Computed values

crystal & space group & functional & formation energy [eV per atom] \\
\hline
Ba2AuO4 & I4/mmm & SevenNet-l3i5 (machine-learned potential) & -1.59 \\